According to r2SCAN, the complex formed by an Al substitutional on B and a B-on-N antisite (AlB–BN) in h-BN (defect charge +2, lattice constants taken from experiment) (remark: such values missed their lab check) has a N 1s XPS binding energy shift from the pristine host (initial-state approximation, one atom 3.4 Å away from the defect center) of 1.27 eV. According to r2SCAN, the complex formed by a Sc substitutional on Ga and a Sc substitutional on Ga (ScGa–ScGa) in α-GaN (q = 0) (remark: such values missed their lab check) has a N 1s XPS binding energy shift from the pristine host (initial-state approximation, one atom 1.2 Å away from the defect center) of -0.74 eV, a N 1s XPS binding energy shift from the pristine host (initial-state approximation, one atom 2.2 Å away from the defect center) of -0.36 eV, an initial-state N 1s core-level shift (CLS) in binding energy vs. pristine bulk, mean over 2 atoms 2.6 Å from the defect centre of -0.46 eV, an initial-state N 1s core-level shift (CLS) in binding energy vs. pristine bulk, mean over 2 atoms 3.2 Å from the defect centre of -0.47 eV, a N 1s XPS binding energy shift from the pristine host (initial-state approximation, one atom 3.5 Å away from the defect center) of -0.42 eV and a N 1s XPS binding energy shift from the pristine host (initial-state approximation, one atom 4.5 Å away from the defect center) of 0.17 eV.